Calculated properties

Within GAM, Ca6SO2Cl6 in P-31m, trigonal (remark: doubtful: it includes the strain energy of another functional's geometry) is found to have a ΔH_mix relative to Ca2SCl2 (P-3m1) and Ca2OCl2 (P-3m1) of 29.76 meV per atom.